{"formula": "bare Ru(0001) versus methylated amorphous SiO2 (a model of SiOCH), with 2.8 Si-CH3 and 1.4 OH per nm²", "case": "initial uptake of bis(ethylcyclopentadienyl)ruthenium after the inhibitor benzotriazole (100 Pa; a layer with a one-molecule gap in each cell wherever it stays), precursor at 10 Pa", "xc": "transition-state theory on r2SCAN+rVV10 (no better than guessing on published processes)", "remark": "this method missed its lab check on sticking probabilities; first steps on ideal surfaces, not a film's selectivity; one patch of a glass that a learned potential made; the slab may have a lower form; this approach missed its lab check on selectivity; uptake on Ru(0001) may be too high; uptake on SiOCH may be too high", "orders of magnitude by which uptake on Ru(0001) is faster than on SiOCH at 250 °C": 18.6, "orders of magnitude by which uptake on Ru(0001) is faster than on SiOCH at 350 °C": 15.6}